{"compound": "Nb2TiC3", "space_group": "C2/m", "method": "DFT-r2SCAN", "density of states N(E) averaged over approximately E_F ± 0.4 eV [states/eV per atom]": 0.324}
{"compound": "YScSe2", "space_group": "P4/mmm", "system": "neutral Sc-on-Se antisite (next to 4 Sc and 2 Y), supercell of 32 atoms", "method": "HLE17", "density of states N(E) averaged over approximately E_F ± 0.4 eV [states/eV per atom]": 0.734}